Simulation summary

the reaction C2H5* → CH3* + CH2* on Si-terminated ZrSi2(021) (axes c < a < b)
functional: rev-vdW-DF2
remark: not checked against measurements
ΔE of reaction with adsorbates at infinite separation: -0.13 eV

β-Si$_3$N$_4$(0001) slab carrying 6.0 OH and 6.0 NH surface groups per nm², reaction O-H* + Mo(C6H6)2 → O-Mo(C6H6)(C6H6·H)*, 1.50 nm² cell, gas at 10 Pa
functional: transition-state theory on HSE06-D3(BJ)//r²SCAN+rVV10
remark: r2SCAN+rVV10 missed its lab check on sticking probabilities; a lower path may exist; a structure isn't fully relaxed; the slab has a lower form
log10 of the forward turnover frequency in s⁻¹ at 250 °C, neglecting the reverse reaction: -9.6

HF adsorbed on the clean anatase TiO$_2$(001) surface, coverage 0.78 per nm², reacted: split into F (on Ti) and H (on O), 1 F-H bond opened
functional: rev-vdW-DF2//r²SCAN+rVV10
remark: not checked against measurements; the real surface's reconstruction is left out
energy change on reactive adsorption of the gas-phase molecule (negative if exothermic): -2.40 eV

gaseous n-C3F7⁺, singlet, cation of: heptafluoropropyl radical
functional: ωB97X-D3(BJ)
E$_{ZPE}$: 1.048 eV

a-SiO$_2$ (4.1 OH/nm²), reaction [C2F3O2]* + HfCl4 → Cl* + [C2F3O2]HfCl3 at a full inhibitor layer of CF3COOH (bound by CF3COOH + OH* → C2O2F3* + H2O; 3.4 per nm²), 1.45 nm² cell
functional: HSE06-D3(BJ)//r²SCAN+rVV10
remark: not checked against measurements; an unconfirmed saddle; one patch of a glass that a learned potential made; the slab has a lower form
energy of the transition state with respect to the separated reactants: 0.70 eV
activation energy E$_a$ referenced to the adsorbed state: 1.35 eV

pristine (100) surface of TiN, reaction [C2H3O2]* + Ru(chd)(CO)3 → [C2H3O2]Ru(chd)(CO)2* + CO (Ru(chd)(CO)3 = tricarbonyl(1,3-cyclohexadiene)ruthenium) at a full inhibitor layer of acetic acid (bound by AcOH → C2H3O2* + ½ H2; 5.6 per nm²), less one molecule per cell,, 1.78 nm² cell
functional: rev-vdW-DF2//r²SCAN+rVV10
remark: not checked against measurements; from a constrained structure, not a true saddle; its electronic state is in doubt
energy of the transition state with respect to the separated reactants: 2.43 eV
activation energy E$_a$ referenced to the adsorbed state: 3.44 eV

the gas-phase dissociative electron attachment e⁻ + Zr(OMe)3 → Zr(OMe)2⁻ + OCH3
functional: ωB97M-V//ωB97X-D3(BJ)
remark: not checked against measurements
minimum energy thermochemically required for the reaction at 0 K: 4.45 eV

transition state of the gas-phase ligand exchange Rh(acac)(cod) + Si2H6 → RhH(cod) + CH3C(O)CHC(CH3)OSiH2SiH3, singlet path; acac: acetylacetonate, cod: 1,5-cyclooctadiene
functional: ωB97X-D3(BJ)
bond-breaking Rh···O distance: 2.10 Å
MBO of the breaking Rh–O bond: 0.41
bond-breaking Si···H distance: 1.57 Å
MBO of the breaking Si–H bond: 0.62
length of the forming Rh–H bond: 1.72 Å
Mayer bond index for the forming Rh-H bond: 0.34

polar orthorhombic (Pca21) ZrO$_2$ with Al on 6.25% of the cation sites and compensating vacancies on 1.56% of the O sites, (111) film at +1% biaxial strain, one quasi-random Zr30Al2O63 cell, uniform polarization reversal through the tetragonal structure
functional: HSE06 on r²SCAN+rVV10 geometries
remark: not checked against measurements; the reversed state isn't stable
barrier toward the tetragonal phase: 15.3 meV per formula unit

Ga$_2$O$_3$ in the amorphous state, O atom (bonded to 3 Ga; 3.60 Å from the defect) at interstitial H (charge +1; as a hydroxyl; nearest metals Ga at 2.5 Å, Ga at 2.6 Å, Ga at 2.9 Å, Ga at 3.0 Å and Ga at 3.3 Å)
functional: LAK on r²SCAN geometries
remark: such values missed their lab check; a learned potential made the glass
C_Q(¹⁷O): 4.53 MHz

transjordanite (Ni$_2$P), r2SCAN structure
functional: DFT-PBEsol
a-axis ρ₀λ figure of merit in the constant-mean-free-path approximation: 11.5 ×10⁻¹⁶ Ω m²
c-axis ρ₀λ figure of merit in the constant-mean-free-path approximation: 11.3 ×10⁻¹⁶ Ω m²
resistivity scaling figure of merit ρλ (constant-λ approximation, from orientation-averaged σ): 11.4 ×10⁻¹⁶ Ω m²

H at the coincidence interface of Al(111) with Al2-terminated α-Al2O3(0001), substituting on the most compressed Al site, one solute atom per 0.83 nm², matched at 3:1 surface cells, rotated by 30°, Al2O3 strained by 2.8% and 2.8%
functional: DFT-r2SCAN
remark: not checked against measurements; an idealized interface, with no sites tried inside the Al2O3; the interface's composition is only metastable; the solute relaxes over 1 Å off that site
ΔE$_{seg}$ from a bulk Al interstitial site (negative = attractive): 0.38 eV

O vacancy in the interfacial region between an amorphous Al$_2$O$_3$ film and the ZnO(11$\bar{2}$0) substrate, 0.5 Å into the amorphous Al2O3 from interface 1, total charge 0, reaction: the O vacancy + H2 → 2 H on its cations
functional: RPBE
remark: one path at one site in one model; the products have a lower arrangement; not checked against measurements
final-state energy, E$_{FS}$, with the bare neutral site and H$_2$ in the gas phase as the energy zero: 0.29 eV

S in place of Co at the Σ = 5 (310) symmetric tilt grain boundary (tilt axis [001]) in fluorite CoSi$_2$, substituting for Co 1.3 Å from the boundary plane, one solute atom per 0.89 nm²
functional: DFT-r2SCAN
remark: not checked against measurements; a lower, rearranged form isn't counted
segregation energy relative to a substitutional site in bulk CoSi$_2$ (negative = favorable segregation): -0.33 eV

InP (space group F-43m) doped with Te to 1.2×10²¹ cm⁻³ (6.25% substitution of P), periodic array of neutral dopants, at the undoped r2SCAN+rVV10 lattice, no spin-orbit coupling
functional: TASK on r²SCAN geometries
remark: not checked against measurements
number of free electrons donated by each dopant atom: 1

gas-phase ion-pair formation e⁻ + tBuF → CH3CFCH3⁺ + CH3⁻ + e⁻, parent molecule: tert-butyl fluoride
functional: B2GP-PLYP-D3(BJ)//ωB97X-D3(BJ)
remark: not checked against measurements
minimum energy thermochemically required for the reaction at 0 K: 10.84 eV

cubic ScN [Fm$\bar{3}$m], cation-plane coherent twin interface on (111)
functional: DFT-r2SCAN
excess volume per unit fault area, ΔV/A: 0.091 Å

Ir self-diffusion along the Σ7 (321)[-111] symmetric tilt grain boundary in fcc Ir
functional: RPBE
remark: the same calculation in r2SCAN missed its lab check
activation enthalpy of diffusion in the [$\bar{1}$11] direction, including any defect formation enthalpy: 1.93 eV
activation enthalpy of diffusion in the [1$\bar{4}$5] direction, including any defect formation enthalpy: 2.51 eV
minimum activation energy over directions, referenced to bulk diffusion: -2.14 eV

[RuI(H$_2$O)$_5$]2+ cation in aqueous media, octahedral, doublet
functional: ωB97M-V/SMD//B3LYP-D4 with 12 explicit outer waters
combined IAO charge of all outer-sphere H2O molecules: 0.83 e

gaseous ReO2Cl, name: chlorodioxorhenium
functional: ωB97M-V//ωB97X-D3(BJ)
remark: not checked against measurements
vertical ionization energy: 10.08 eV
AIE: 9.93 eV
vertical EA: 2.27 eV
adiabatic EA: 2.53 eV

a-InGaZnO (In:Ga:Zn = 3:1:1), In atom (bonded to 6 O; 2.49 Å from the defect) at interstitial H (charge -1; as a hydroxyl; nearest metals In at 2.5 Å, Zn at 2.7 Å, In at 2.7 Å, In at 2.8 Å and In at 3.1 Å)
functional: HSE06 on r²SCAN geometries
remark: such values missed their lab check, which had only other elements; a learned potential made the glass; it may ionize in a larger cell; metals trap two of the electrons, and in HSE06 such forms are almost never as stable as charge +1; includes a lasting rearrangement of the glass
¹¹⁵In C_Q: -144 MHz

atomic O adsorbed on bare tetragonal SrTiO3(001), TiO2-ended, coverage 0.83 per nm²
functional: r²SCAN+rVV10
remark: not checked against measurements; the real surface's reconstruction is left out
E$_{slab}$+ads − E$_{slab}$ − E$_{ads}$,free: -2.61 eV
E$_{ad}$ referenced to 0.5 O$_2$: 0.22 eV

the aqueous equilibrium [Hf(C3H2O4)(OH)2(H2O)3] + C3H4O4 ⇌ [Hf(C3H2O4)2(H2O)3] + 2 H2O, ligand, in any protonation state: malonate
functional: LC-ωPBE-D3(BJ)/SMD//B3LYP-D4 with no outer waters
remark: not checked against measurements, and ωB97M-V/SMD's mean absolute error on binding constants is 8.1 log units
log K at 25 °C: 8.1

gaseous SnH3Br, name: bromotrihydridotin
functional: binary-encounter-Bethe (BEB) theory on Hartree-Fock orbitals with an ωB97M-V threshold
remark: not checked against measurements
total electron-impact ionization cross section at 100 eV: 8.57 Å²
total electron-impact ionization cross section at 200 eV: 6.25 Å²
total electron-impact ionization cross section at 500 eV: 3.43 Å²
total electron-impact ionization cross section at 1000 eV: 2.02 Å²